Simulation summary

HSE06 hybrid DFT gives sodium antimonate (NaSbO3) (space group Fddd) a calculated direct band gap of 4.28 eV. Measurements on NaSbO3 (ilmenite, R-3) find a band gap of 3.6 eV.

HSE06 hybrid DFT gives MnBeRb2F6 (space group Fm-3m) a calculated direct band gap of 6.72 eV.

r2SCANh gives normal spinel magnesium aluminate a calculated direct band gap of 7.17 eV, a density of 3.61 g/cc and an energy relative to the most stable decomposition products of -42 meV/atom. In the lab, it shows a density of 3.6 g/cm³ (spinel, 298 K).

r2SCAN meta-GGA predicts that K3LuF6 (space group Fm-3m) has a calculated direct band gap of 5.40 eV.